Calculated properties

Formula  Symmetry  System  Theory  Result
rhombohedral ScCrAs$_{2}$(11$\bar{2}$0)  No. 166  thickness t = 3.8 Å  LDA+SOC  electronic density of states near the Fermi level (within about 0.2 eV) 0.906 states/eV per atom; maximum site-projected spin moment 2.645 μB; maximum absolute site-resolved orbital moment m$_{orb}$ 0.012 μB
InGaSe2  C2/m  sheet, 1 layer  HSE06+BSE  E$_{b}$ (lowest direct exciton) 0.520 eV